Within r2SCAN+rVV10, t-PbZr0.5Ti0.5O3(001) (space group P4mm) between TiC(001) electrodes in short circuit (16 cation planes thick, ending in (Zr,Ti)O2 below and PbO above, ordered alloy, rock-salt TiC strained to fit the film, abrupt single-domain model, polarized toward the top interface, planes counted from the interface that the polarization points away from) (remark: not checked against measurements; the electrode is strained by up to 7.7%) is found to have a layer-resolved density of states at E_F for cation layer 1 of 0.0067 per eV per cation, a layer-resolved density of states at E_F for cation layer 2 of 0.00021 per eV per cation, a layer-resolved density of states at E_F for cation layer 3 of 0.00011 per eV per cation, a layer-resolved density of states at E_F for cation layer 4 of 1.4e-05 per eV per cation, a layer-resolved density of states at E_F for cation layer 5 of 2.7e-06 per eV per cation and a layer-resolved density of states at E_F for cation layer 6 of 1.8e-06 per eV per cation.
Within r2SCAN+rVV10, (0001)-oriented wurtzite Al0.67Sc0.33N between shorted (110)-oriented molybdenum electrodes (8 cation planes thick, ordered alloy with zigzag chains of the rarer cation, bcc Mo strained to fit the film, abrupt single-domain model, with Al in place of all the outermost cations at its top interface, polarized away from the top interface, planes counted from the interface that the polarization points away from) (remark: not checked against measurements) is found to have a mean QTAIM charge of the cations in cation plane 7 of 2.22 e and a mean QTAIM charge of the cations in cation plane 8 of 2.03 e.
Within LAK with a full core hole on r2SCAN geometries, an O atom (neighbours Ga at 1.80 Å (which has 5 O), In at 2.04 Å (6 O), Zn at 2.13 Å (6 O)) in amorphous In-Ga-Zn-O (In:Ga:Zn = 2:3:1) (sample 1, generated by quenching, no defect introduced, smeared by 1 eV, energy axis anchored to the peak position measured for ZnO) (remark: such values missed their lab check; a learned potential made the glass) is found to have a rising-edge energy at 0.25 Mb in the O K-edge absorption spectrum of 531.72 eV, an O K-edge XAS centroid (528–548 eV) of 538.73 eV, a photon energy of the 1st of 4 absorption maxima at the oxygen K edge of 534.6 eV, an absorption peak position E_peak at the O K edge (peak 2 of 4) of 538.8 eV, an E_peak (O K-edge absorption, peak 3 of 4) of 540.5 eV and a location of the 4th of 4 maxima in the O K-edge absorption cross-section of 545.3 eV.
a short-circuited Mo(110)/Hf0.5Zr0.5O2(001)/Mo(110) capacitor with a polar Pca2_1 film (8 cation planes thick, ordered alloy, bcc Mo strained to fit the film, abrupt single-domain model, polarization counted from cubic fluorite, with Mg in place of all the outermost cations and 1 O removed for each outermost cation at its top interface, polarized toward the top interface) was studied in HSE06 band edges on the r2SCAN+rVV10 line-up (remark: this method missed its lab check; the film became distorted at an interface), where its Schottky barrier for electrons Φ_Bn (P away from the contact) equals 2.11 eV, its Schottky barrier for electrons Φ_Bn (P toward the contact) equals 2.73 eV, its Φ_p (P pointing away from the interface) equals 3.65 eV and its hole barrier height for polarization directed toward the interface equals 3.04 eV.
Interstitial C (charge +2; 0.9 Å into the 4H-SiC from the interface; nearest its centre are C at 0.0 Å, C at 1.5 Å and C at 1.5 Å) in a stack of SiO2 on 4H-SiC(1-100) was studied in PBEsol on HSE06 geometries (remark: atoms' shifts narrowly missed their lab check; one small model of the interface; includes a wider rearrangement of the stack; atoms move off their sites), where its defect-induced Si 2p BE shift without final-state effects (one atom 3.1 Å from the defect center, higher signed value of the 2 site types there) equals 1.49 eV, its defect-induced chemical shift of the carbon 1s binding energy (initial state, one atom, lower-valued of 2 environments at 3.2 Å from the defect centre) equals 0.73 eV and its defect-induced C 1s BE shift without final-state effects (one atom 3.2 Å from the defect center, higher signed value of the 2 site types there) equals 1.02 eV.
polar orthorhombic (Pca21) HfO2 with Y on 6.25% of the cation sites and compensating vacancies on 1.56% of the O sites ((111) film at -2% biaxial strain, one quasi-random Hf30Y2O63 cell, uniform polarization reversal with the polar and spacer layers swapping roles) was studied in GGA-PBEsol (remark: the same calculation in r2SCAN+rVV10 missed its lab check; real films switch at far lower fields), where its homogeneous-switching coercive field from the path's steepest slope, forward equals 11.2 MV/cm and its intrinsic switching field from the maximum slope of the energy path, backward equals 9.6 MV/cm.
The band of the symmetric Ge-H stretch of GeH3 bonded to Ge (one mode per cell) at the reacting site after the step GeH4(g) → GeH3* + H* (at the two atoms of one dimer (bare Ge and bare Ge)) on clean Ge(001)-2×1 (2.6 nm² cell) was studied in GGA-PBEsol (remark: the product may have lower forms), where its mean internuclear distance r of the bonds taking part in the stretch equals 1.537 Å.
Within rev-vdW-DF2, the band of the Hf-Cl stretch of Cl bonded to Hf (mixed with the Hf-N stretch of NH2 bonded to Hf and Si; one mode per cell) at the reacting site after the step N-H* + HfCl4 → N-HfCl3* + HCl on amorphous Si3N4 with 4.3 NH2/nm² and 4.3 NH/nm² (lateral cell size 1.2 nm²) (remark: one small patch, and a learned potential made the glass; the product may have lower forms) is found to have a mean internuclear distance r of the bonds taking part in the stretch of 2.348 Å.
the aqueous oxidation of the Si-Si bond of SiH-Si at a corner of a ten-atom cage cut from silicon and capped with H, as on a (111) face (a cluster model of silicon) by peracetic acid with HF (3 additional explicit water molecules, 1 M preassociated etchant, stepwise oxidation) was studied in ωB97M-V/SMD//B3LYP-D4 (remark: this method missed its lab check), where its relative electronic energy of the pre-reactive complex (separated reactants set to zero) equals -32.6 kJ mol⁻¹, its TS1 electronic energy relative to infinitely separated reactants (Si-O bond forming, H transferring) equals 47.6 kJ mol⁻¹, its electronic energy of INT (adduct) relative to infinitely separated reactants equals 50.8 kJ mol⁻¹, its TS2 electronic energy relative to separated reactants (Si-O forms, Si-Si breaks, O-O breaks, H transfer) equals 67.0 kJ mol⁻¹ and its electronic energy change from the isolated reactants to the product complex equals -503.2 kJ mol⁻¹.
Within transition-state theory on r2SCAN+rVV10, one adsorbed titanium atom at a step with a triangular microfacet (B type) on the (111) surface of copper (remark: this method missed its lab check on barriers) is found to have a per-path rate constant for hopping along the foot of the step at 25 °C of 2.1e+08 s⁻¹, a per-path rate constant for hopping along the foot of the step at 100 °C of 1.4e+09 s⁻¹, a per-path rate constant for hopping along the foot of the step at 250 °C of 1.3e+10 s⁻¹ and a per-path rate constant for hopping along the foot of the step at 400 °C of 4.2e+10 s⁻¹.
A pair made of a gallium-on-aluminum substitution and a nitrogen-on-oxygen substitution in theta-Al2O3 (charge -1, at a 4-fold site of O, Cs symmetry, atom: the defect's N, with 1 Ga and 3 Al as neighbours) was studied in RPBE at r2SCAN's lattice, where its ω_E (stiffest axis, all other atoms clamped) equals 860 cm⁻¹.
The band of the O-H stretch of OH bonded to Si (one mode per cell) at the reacting site after the step O-HfCl3* + HCOOH → O-HfCl2(O2CH)* + HCl (earlier: HfCl4 binds at O-H and loses Cl as HCl) on α-cristobalite SiO2(101) with 4.9 single silanols per nm² (1.6 nm² cell) was studied in rev-vdW-DF2 (remark: not checked against measurements; the product may have lower forms), where its IR intensity per cell with the field normal to the surface equals 4.2 km/mol.
An interstitial platinum atom in GaAs (charge +1, spin 1/2, about C1 symmetry, nucleus: Pt with 3 As at 2.36 to 2.62 Å and 3 Ga at 2.43 to 2.73 Å, part of the defect, 2.36 Å from the atom with the most spin) was studied in r2SCAN on HSE06 geometries (remark: transition-metal guests' couplings missed their lab check; the orbital term is left out, and may be large; in a test radical the isotropic part was over 25% off the all-electron value), where its b(¹⁹⁵Pt) (A_∥ = a_iso + 2b) equals -57.7 MHz.
wurtzite-type AlN doped with silicon on 8.33% of the cation sites and carbon on 8.33% of the anion sites (cell relaxed to zero stress, single Al44Si4C4N44 SQS, all units switched together via the layered hexagonal phase) was studied in GGA-PBEsol (remark: the same calculation in r2SCAN+rVV10 missed its lab check; real films switch at far lower fields), where its homogeneous-switching coercive field from the path's steepest slope, forward equals 27.3 MV/cm and its intrinsic switching field from the maximum slope of the energy path, backward equals 27.5 MV/cm.
The ledge along [1-12] on the (110)-oriented surface of Ir (space group No. 225) (6-fold coordinated Ir atom (neighbors within 3.25 Å) on the stepped (5 3 -1) surface with 4.4 Å wide terraces and unreconstructed single-layer steps) was studied in GGA-PBEsol, where its displacement Δz from the ideal bulk site along the outward normal of the vicinal surface equals -0.21 Å, its average change from bulk in the lengths of bonds to neighboring atoms equals -3.8 % and its centre of gravity of the occupied d states referenced to the Fermi energy equals -2.83 eV.
SiH3SiH2 adsorbed on Ru/Si-terminated CsCl-type RuSi(110) precovered with 12.3 O per nm² (0.97 nm² cell) was studied in r2SCAN+rVV10//rev-vdW-DF2 (remark: the same calculation in rev-vdW-DF2 missed its lab check on clean surfaces; the surface itself rearranges; the layer rearranges into a lower form than its reference; a bond is so stretched that an adsorbate may be little more than its pieces; an adsorbed state may be short-lived; the search may have missed a lower arrangement of the layer; may include a further rebuilding of the surface; the clean surface was searched harder than the layer), where its change in adsorption energy relative to the clean surface (positive = weaker binding) equals 2.19 eV.
Ru30Si45O25 (amorphous) (melt-and-quench method) was studied in GGA-PBEsol (remark: its elements have begun to separate, so it may depend on the cell's size; a learned potential made the glass), where its d_min(O–O) equals 2.39 Å, its minimum O–Ru nearest-neighbour separation equals 2.09 Å, its minimum O–Si nearest-neighbour separation equals 1.59 Å, its d_min(Ru–Ru) equals 2.48 Å, its minimum Ru–Si nearest-neighbour separation equals 2.22 Å and its d_min(Si–Si) equals 2.34 Å.
A pair made of a fluorine-on-oxygen substitution and a vacant oxygen site in zircon-type HfSiO4 (charge 0, spin 1/2, about Cs symmetry, nucleus: Si with 2 O at 1.69 Å, with the most spin) was studied in PBEsol on HSE06 geometries (remark: this charge is never the stable one), where its spin-up minus spin-down electron count in the atom's Voronoi cell equals 0.383 electrons.
Within GGA-PBEsol, a (111) MgO/BeO superlattice in the rock-salt structure (space group P21/m, 4 then 2 cation planes repeated, stress-free, pseudocubic axes c ≥ b ≥ a) (remark: not checked against measurements) is found to have a lattice constant a of 3.995 Å, a b-axis lattice constant of 3.995 Å, a unit-cell edge length c of 4.445 Å, a V_f.u. of 17.72 Å3 and a largest absolute difference between a cell angle and 90° of 2.3 degrees.
SiH3SiH2SiH2 adsorbed on a silicon-terminated TaSi2(10-12) slab precovered with 7.9 bromine atoms per nm² (simulation cell of 1.53 nm² in the surface plane) was studied in r2SCAN+rVV10//rev-vdW-DF2 (remark: the same calculation in rev-vdW-DF2 missed its lab check on clean surfaces; the surface itself rearranges; the layer rearranges into a higher form than its reference, and a lower one may exist; the layer has a lower arrangement that the search missed; may include a further rebuilding of the surface), where its reaction energy of formation from gaseous SiH4 and gaseous H2 equals 0.02 eV.
Within r2SCAN-D4//ωB97X-D3(BJ), an intermediate of the gas-phase ligand exchange Cu(dmap)2 + SiH2I2 → Cu(dmap)I + SiH2IOCH(CH2N(CH3)2)(CH3) (doublet, with both the old and the new bonds; dmap: 1-dimethylamino-2-propoxide) (remark: not checked against measurements) is found to have a H_rel (298 K, separated reactants as zero) of -64.1 kJ mol⁻¹.
An antimony-on-cadmium substitution in CdTe (spin magnetic moments of 0 and 1 μB in charge states +1 and 0, respectively) was studied in HISS (remark: one vibration describes it poorly; from an extrapolated curve; such values missed their lab check), where its dimensionless Huang–Rhys coupling constant S for the defect relaxing in charge state 0 from its charge +1 geometry equals 110.
The band of the bend of OH bonded to Ga and In (one mode per cell) at the reacting site before the step O-HfCl3* + H2O → O-HfCl2(OH)* + HCl (earlier: HfCl4 binds at O-H and loses Cl as HCl) on amorphous InGaZnO4 surface with 6.9 OH groups per nm² (lateral cell size 1.2 nm²) was studied in rev-vdW-DF2 (remark: not checked against measurements; one small patch, and a learned potential made the glass; other bonds also changed, which the equation doesn't show), where its IR intensity per cell with the field normal to the surface equals 6.8 km/mol.
B migration by the interstitial mechanism in W (space group Pm-3n) (under 1 bar each of B2H6 and H2, as if the solution stayed dilute and no compound formed) was studied in r2SCAN+rVV10 + harmonic transition-state theory on rescaled r2SCAN geometries and vibrations (remark: the same calculation in r2SCAN missed its lab check on diffusivities), where its base-10 logarithm of the permeability in atoms per meter per second at 100 °C equals -5.1, its base-10 logarithm of the permeability in atoms per meter per second at 400 °C equals 9.6 and its base-10 logarithm of the permeability in atoms per meter per second at 800 °C equals 16.5.